Simulation summary

Task: estimate the HSE result for C on O's site with added F near the interface of amorphous SiO2 on amorphous InGaZnO4 (model 2) (4.0 Å into the amorphous InGaZnO4 from interface 1) (remark: one site in one model; the glass itself may hold the carrier; includes a wider rearrangement of the stack; this method missed its lab check).
Answer: transition level above valence band of amorphous InGaZnO4 (+3/+1) 2.47 eV

Task: estimate the HSE result for interstitial-type H defect near the boundary of non-crystalline Al₂O₃ on non-crystalline InGaZnO₄ (amorphous InGaZnO₄ layer, 0.8 Å away from interface 1, bonded to 1 oxygen when the charge is +1, and to 1 gallium and 1 zinc when it is -1) (remark: one site in one model; one charge is only metastable; this method missed its lab check).
Answer: transition level above valence band of amorphous InGaZnO4 (+1/-1) 4.02 eV, transition level below conduction band of amorphous InGaZnO4 (+1/-1) -1.40 eV, transition level above valence band of amorphous Al2O3 (+1/-1) 3.63 eV and transition level below conduction band of amorphous Al2O3 (+1/-1) 1.81 eV